formula	space group	case	method	result
Ca8In3	#2	(0 0 1) surface plane, 3 Ca termination above In and, on the other side, 2 Ca termination above Ca	r2SCAN	mean surface energy 0.60 J/m²; mean tensile surface stress averaged over directions 0.8 N/m
Nb3VS6	#182	(0001) surface plane, V termination above 3 S and, on the other side, 3 S termination above 3 Nb	r2SCAN	mean surface energy 1.12 J/m²; mean tensile surface stress averaged over directions -0.1 N/m
Cd2GeSiP4	#82	(1 1 0) surface plane, P termination above CdSi and, on the other side, P termination above CdGe	r2SCAN	mean surface energy 0.76 J/m²; empty surface states below conduction bottom 0.53 eV; mean tensile surface stress averaged over directions 0.8 N/m
NbCoB2	#62	(1 0 0) surface plane, 1.5 Co (out of 2 Co) termination above Nb and, on the other side, 0.5 Co (out of 2 Co) termination above Nb, B, B, B, B, Nb, 2 Co and Nb	r2SCAN	mean surface energy 3.25 J/m²; mean tensile surface stress averaged over directions 2.8 N/m
Cd4TeSe2S	#121	(1 1 0) surface plane, Cd termination above 2 Se and, on the other side, Cd2TeS termination above Cd	r2SCAN+rVV10	mean surface energy 0.46 J/m²; mean tensile surface stress averaged over directions 0.2 N/m
UMn2	#227	(1 0 0) surface plane, U termination above 2 Mn and, on the other side, 2 Mn termination above U	r2SCAN	mean surface energy 1.74 J/m²; mean tensile surface stress averaged over directions 1.2 N/m
Ba12FeSi3S20	Pm	(010) surface, ending in 2 Ba over 2 S and, on the other side, ending in 2 Ba over S	r2SCAN+rVV10	mean surface energy 0.58 J/m²; mean tensile surface stress averaged over directions 0.3 N/m
YCuIn	P-62m	(11-21) surface, ending in 2 Cu over 2 Y and, on the other side, ending in CuIn over Y	r2SCAN	mean surface energy 1.19 J/m²; mean tensile surface stress averaged over directions 1.1 N/m
Sr3CoRuO6	#15	(1 1 0) surface plane, Sr termination above O and O and, on the other side, O termination above Sr and Co	r2SCAN+U	mean surface energy 1.19 J/m²; mean tensile surface stress averaged over directions 0.2 N/m
GaIrS	#31	(0 1 1) surface plane, Ga termination above S and, on the other side, S termination above Ir	r2SCAN	mean surface energy 1.49 J/m²; mean tensile surface stress averaged over directions 0.2 N/m
MnSn4Te5	I4	(100) surface, ending in SnTe over MnTe and, on the other side, ending in Sn over Te	r2SCAN+rVV10	mean surface energy 0.39 J/m²; mean tensile surface stress averaged over directions -0.2 N/m
Hf3Ni4Sb4	#121	(0 0 1) surface plane, half a plane of Ni termination above Sb and, on the other side, half a plane of Ni termination above HfSb2	r2SCAN	mean surface energy 1.72 J/m²; mean tensile surface stress averaged over directions 0.8 N/m
Zn2Ge2AsP3	#5	(1 1 -1) surface plane, ZnGeP2 termination above ZnGeAsP and, on the other side, ZnGeAsP termination above ZnGeP2	r2SCAN	mean surface energy 0.85 J/m²; empty surface states below conduction bottom 0.76 eV; mean tensile surface stress averaged over directions 0.7 N/m
TiPt5Ga	P4/mmm	(100) surface, ending in TiPt2 over Pt3Ga and, on the other side, ending in Pt3Ga over TiPt2	r2SCAN	mean surface energy 2.22 J/m²; mean tensile surface stress averaged over directions 1.9 N/m
filled skutterudite YFe4P12	-	(2 1 1) surface plane, P termination above FeP2 (out of Fe2P2) and P and, on the other side, P termination above Fe (out of Fe2P2), P, P and P	r2SCAN	mean surface energy 1.85 J/m²; mean tensile surface stress averaged over directions 0.1 N/m
YScAg2Sn2	P3m1	(10-10) surface, ending in AgSn over YSc	r2SCAN	mean surface energy 1.36 J/m²; mean tensile surface stress averaged over directions 1.7 N/m
BaIr2GaP	I4mm	(101) surface, ending in half a plane of Ba over Ir	r2SCAN	mean surface energy 1.32 J/m²; mean tensile surface stress averaged over directions 0.2 N/m
CaPtAs	#109	(1 0 1) surface plane, half a plane of Ca termination above Ca and As and, on the other side, half a plane of Ca termination above Ca, Ca and Pt	r2SCAN	mean surface energy 1.07 J/m²; mean tensile surface stress averaged over directions 0.5 N/m
BaCa14Mg	Amm2	(001) surface, ending in 4 Ca over 4 Ca and BaCa2Mg and, on the other side, ending in 4 Ca over BaCa2Mg	r2SCAN	mean surface energy 0.49 J/m²; mean tensile surface stress averaged over directions 0.0 N/m
Sc2NiCuGa4	#38	(1 0 2) surface plane, Sc termination above Ga	r2SCAN	mean surface energy 1.48 J/m²; mean tensile surface stress averaged over directions 2.1 N/m
L12 TiIr3	Pm-3m	(100) surface, ending in TiIr over 2 Ir and, on the other side, ending in 2 Ir over TiIr	r2SCAN	mean surface energy 3.28 J/m²; mean tensile surface stress averaged over directions 2.8 N/m
CuGaTeSe	#9	(1 1 -1) surface plane, Cu termination above Se and, on the other side, Te termination above Ga	r2SCAN+rVV10	mean surface energy 0.57 J/m²; mean tensile surface stress averaged over directions 0.2 N/m
strontium titanate	#99	(1 0 0) surface plane, SrO termination above TiO2 and, on the other side, TiO2 termination above SrO	r2SCAN	mean surface energy 1.24 J/m²; filled surface states above valence top 0.87 eV; empty surface states below conduction bottom 0.27 eV; mean tensile surface stress averaged over directions 1.9 N/m
Cu12Sb3AsS16	#38	(1 0 0) surface plane, CuSbS2 termination above S, 2 Cu, S, CuSbS2 and Cu2S2 and, on the other side, S termination above 2 Cu, S, CuSbS2 and Cu2S2	r2SCAN	mean surface energy 0.35 J/m²; mean tensile surface stress averaged over directions 0.7 N/m
YScPt2Ga4	#38	(0 0 1) surface plane, Pt termination above 2 Ga	r2SCAN	mean surface energy 1.37 J/m²; mean tensile surface stress averaged over directions 1.3 N/m
YMgZn	#189	(0001) surface plane, Mg3Zn2 termination above Y3Zn and, on the other side, Y3Zn termination above Mg3Zn2	r2SCAN	mean surface energy 1.12 J/m²; mean tensile surface stress averaged over directions 1.1 N/m
niobium indium carbide MAX phase	-	(0001) surface plane, Nb termination above C and, on the other side, In termination above Nb	r2SCAN	mean surface energy 1.91 J/m²; mean tensile surface stress averaged over directions 1.4 N/m
beta-Mn-type Mo3Al2C	-	(1 1 1) surface plane, Mo3C termination above Al and, on the other side, Al termination above 3 Al	r2SCAN	mean surface energy 2.32 J/m²; mean tensile surface stress averaged over directions 1.6 N/m
chalcopyrite CuBS2	-	(1 0 3) surface plane, half a plane of S termination above Cu	r2SCAN	mean surface energy 0.63 J/m²; filled surface states above valence top 0.10 eV; empty surface states below conduction bottom 0.66 eV; mean tensile surface stress averaged over directions 0.4 N/m
PtPb3Bi	#136	(2 1 0) surface plane, half a plane of Pb termination above Bi, half a plane of Pb, Pt, Pb, Pb, Pb and 2 Pb and, on the other side, Pb termination above 2 Pb, Bi, half a plane of Pb, Bi, Pt, Pt, half a plane of Pb and Bi	r2SCAN+rVV10	mean surface energy 0.54 J/m²; mean tensile surface stress averaged over directions 0.9 N/m
V6GaSi	#200	(1 1 1) surface plane, 3 V termination above Ga and, on the other side, Si termination above 3 V	r2SCAN	mean surface energy 2.55 J/m²; mean tensile surface stress averaged over directions 0.7 N/m
LiCaSi2	Pnma	(100) surface, ending in 2 Li over Ca and, on the other side, ending in Ca over Si	r2SCAN	mean surface energy 0.93 J/m²; mean tensile surface stress averaged over directions -0.3 N/m